Simulation summary

titanium disilicide (space group No. 63), Au solute, rich limits set by the pure elements or spontaneous vacancies, ignoring other compounds by RPBE on r²SCAN geometries (remark: not checked against measurements) => equilibrium activation energy for diffusion by the interstitial mechanism, relative to its most stable site (Ti-rich limit) 5.57 eV, equilibrium activation energy for diffusion by the interstitial mechanism, relative to its most stable site (Si-rich limit) 4.88 eV
baddeleyite (zirconium oxide), gold substituting for zirconium (AuZr), charge +2, spin 1/2, about C1 symmetry, nucleus: O with 3 Zr at 2.17 to 2.24 Å, with the most spin by HSE => atomic p spin population ρ_p (PAW sphere) 0.660 electrons
dissociation of adsorbed Si3H8 into adsorbed SiH3SiH2SiH2 and H on the Cl-covered, Si-terminated Mo3Si(110) surface (8.9 Cl nm⁻²), 1.35 nm² cell by rev-vdW-DF2 (remark: this method missed its lab check on clean surfaces' barriers; the surface itself rearranges; the layer rearranges into a higher form than its reference, and a lower one may exist; an adsorbed state may be short-lived; the barrier may be too high, as the path starts above the reactants' lowest state; the saddle has no imaginary mode on a rigid slab; the barrier may be too low, as DFT didn't follow the whole path) => reverse activation barrier from the separately adsorbed products 1.31 eV
amorphous indium gallium oxide with an atomic In:Ga ratio of 1:1, In atom (bonded to 5 O; to 6 O without the defect; 3.99 Å from the defect) at an O vacancy holding one H (charge -1; as H on metal; the missing O was bonded to 1 In and 2 Ga; nearest metals Ga at 1.7 Å, In at 2.0 Å, Ga at 3.0 Å, Ga at 3.5 Å and Ga at 3.5 Å) by r²SCAN (remark: not checked against measurements; a learned potential made the glass; it may ionize in a larger cell; metals trap two of the electrons, and in HSE06 such forms are almost never as stable as charge +1; includes a lasting rearrangement of the glass; without the cell's charged background, about 0.2 eV higher per unit of positive charge; with the core hole its sign may differ) => initial-state In 1s core-level binding energy shift relative to the In average in the defect-free film 0.06 eV, ΔE_B(In 1s, initial state) with respect to the same site in the defect-free cell -0.16 eV
a-Si2N2O (1.7 NH2 nm⁻², 3.4 OH nm⁻², 3.4 NH nm⁻²), etch step (*NH)(*O)SiF2 + HF(g) → (*NH)SiF3 + *OH (HF breaking the Si-O back bond, with a neighbouring group of the surface as the proton's relay; once the site has reacted with 1 HF), at the Si that starts bonded to F at 1.58, F at 1.60, O at 1.62 and N at 1.68 Å, whose 1.62 Å bond breaks, 1.18 nm² cell by r²SCAN+rVV10 (remark: its edge-sharing tetrahedra may be unusually reactive; one patch of a glass that a learned potential made; one site of one small amorphous model; the surface is metastable, as it has a lower form) => calculated electronic band gap of the product-adsorbed thin slab, with surface states included 4.41 eV
NH3* → NH2* + H* on Ir(211) with 1.6 hfac ligands per nm² preadsorbed, 1.82 nm² cell, hfac: hexafluoroacetylacetonate by harmonic transition-state theory on rev-vdW-DF2 (remark: this method missed its lab check on clean surfaces' barriers; any barrier to entering the layer is left out) => log10 of the reactive sticking coefficient at 300 °C, neglecting site blocking by the layer 0.0
molybdenum monophosphide (space group No. 187), iron substituting for molybdenum (FeMo), rich limits set by the pure elements or spontaneous vacancies, ignoring other compounds by RPBE on r²SCAN geometries (remark: not checked against measurements) => dissolution energy of Fe from bulk Fe (Mo-rich) 1.13 eV, dissolution energy of Fe from bulk Fe (P-rich) -0.13 eV
(0001) surface of β-Si3N4 covered with 6.0 F/nm² and 6.0 NH/nm², reaction Si* + F* + Htfac(g) → Si(tfac)* + HF(g) (tfac = trifluoroacetylacetonate) at a top Si atom (originally bonded to 3 N and 1 F), 1.50 nm² cell by rev-vdW-DF2//r²SCAN+rVV10 (remark: not checked against measurements) => ΔE_uptake of the ligand 0.60 eV